DFT results

Calculations on a neutral vacant hafnium site (Va_{Hf}) (next to 2 S and 4 Se) in Hf4 S1 Se4 Te3 [P1] (supercell of 24 atoms) with HSEsol (remark: doubtful: the cell, or its vacuum, may be too small for this result) yield an electronic DOS in a window of about ±0.4 eV centered on the Fermi energy of 0.256 states/eV per atom.
Calculations on neutral antisite indium on the zirconium sublattice (In_{Zr}) in In1 Sb2 Zr1 [Amm2] (supercell of 24 atoms) with r²SCAN+D3(BJ)-ATM+SOC yield an electronic DOS in a window of about ±0.4 eV centered on the Fermi energy of 0.419 states/eV per atom.
Calculations on RuCu6Ni2 [Immm] with DFT (r2SCAN) yield an electronic DOS in a window of about ±0.4 eV centered on the Fermi energy of 0.738 states/eV per atom, a spin polarization ratio near the Fermi energy of -43.29 %, a modulus of rigidity (Hill average) of 61.10 GPa, a Hill-averaged Young's modulus of 164.9 GPa, a maximum local spin moment of 1.314 Bohr magnetons and a mixing energy relative to RuNi8 and RuCu8 in the I4/mmm structure of 42.31 meV atom⁻¹.
Calculations on Ru2Co5Cu5 [P3m1] with r²SCAN+rVV10 yield an electronic DOS in a window of about ±0.4 eV centered on the Fermi energy of 0.689 states/eV per atom, a spin polarization ratio near the Fermi energy of -20.04 % and a maximum local spin moment of 1.926 Bohr magnetons.
Calculations on Au1 Ga3 V12 [Pmmm] with hybrid DFT (HSE06) yield an electronic DOS in a window of about ±0.4 eV centered on the Fermi energy of 0.891 states/eV per atom.
Calculations on Ag3 Au5 In6 Sn2 [Pmm2] with DFT (PBEsol) yield an electronic DOS in a window of about ±0.4 eV centered on the Fermi energy of 0.318 states/eV per atom.
Calculations on a hafnium substitutional on zirconium (Hf_{Zr}) in Ag1 N1 Ti2 Zr1 [P4/mmm] (x_Hf = 25%) with hybrid DFT (HSE06) yield an electronic DOS in a window of about ±0.4 eV centered on the Fermi energy of 0.498 states/eV per atom.
With hybrid DFT (HSE06), we obtain for a zirconium substitutional on titanium (Zr_{Ti}) in N1 Ta1 Ti1 [P3m1] (x_Zr = 11.1%) an electronic DOS in a window of about ±0.4 eV centered on the Fermi energy of 0.205 states/eV per atom.
With DFT (r2SCAN), we obtain for a silicon substitutional on germanium (Si_{Ge}) in Ge2 Ni3 Ti1 [P6_3/mmc] (1/12 substitution) an electronic DOS in a window of about ±0.4 eV centered on the Fermi energy of 0.673 states/eV per atom.
With r²SCAN-L, we obtain for a cadmium substitutional on antimony (Cd_{Sb}) (9-fold site) in Ba1 Pd6 Sb4 [P-6m2] (1/12 substitution) an electronic DOS in a window of about ±0.4 eV centered on the Fermi energy of 0.491 states/eV per atom.
With DFT (r2SCAN), we obtain for a lithium substitutional on zinc (Li_{Zn}) in B2 YbZn (1/16 substitution) (remark: doubtful) an electronic DOS in a window of about ±0.4 eV centered on the Fermi energy of 4.335 states/eV per atom.
With DFT (r2SCAN), we obtain for a neutral vacant cobalt site (Va_{Co}) (site 2 of 4) in Co7 Ge4 [P-6m2] (supercell of 33 atoms) an electronic DOS in a window of about ±0.4 eV centered on the Fermi energy of 0.617 states/eV per atom, a spin polarization ratio near the Fermi energy of -41.85 %, a net magnetic moment of the simulation cell (spin only) of 25.68 Bohr magnetons and a maximum local spin moment of 2.135 Bohr magnetons.